{"formula": "orthorhombic HfGeSi", "sg": "Fdd2, No. 43", "xc": "r2SCAN", "formation energy from the elements [eV atom⁻¹]": -0.44}